{"compound": "α-cristobalite SiO2(101) with a single-silanol density of 4.9 nm⁻²", "system": "band of the Si-O stretch of O bonded to Hf and Si (mixed with the Hf-O stretch of O bonded to Hf and Si; one mode per cell) at the reacting site after the step Hf-O-H* + HfCl4 → Hf-O-HfCl3* + HCl (earlier: HfCl4 binds at O-H and loses Cl as HCl, then H2O replaces the grafted group's Cl with OH, releasing HCl (three times)), supercell cross-section 1.6 nm²", "method": "r²SCAN+rVV10", "remark": "the product may have lower forms", "average length of the stretching bonds [Å]": 1.618, "Cartesian IFC between the bonded atoms in the bond direction [eV/Å²]": 24.6, "band composition (share of the assigned motion) [%]": 53}